Computed values

r2SCAN+SOC run on ZrTiTeSe3, sheet finished: density of states N(E) averaged over approximately EF ± 0.4 eV = 0.208 states/eV per atom